| crystal | space group | case | method | result |
|---|---|---|---|---|
| SnGe | F-43m | +1.6% biaxial (001) strain at constant perpendicular cell length | DFT (PBE) | electronic DOS in a window of about ±0.2 eV centered on the Fermi energy 0.072 states/eV per atom; strain energy 4.728 meV atom⁻¹; mean in-plane normal stress in the tension-positive convention 1.537 GPa |
| rock-salt YSe | - | - | DFT-LDA | electronic DOS in a window of about ±0.2 eV centered on the Fermi energy 0.478 states/eV per atom; average v<sub>F</sub> 8.730 10⁵ m/s |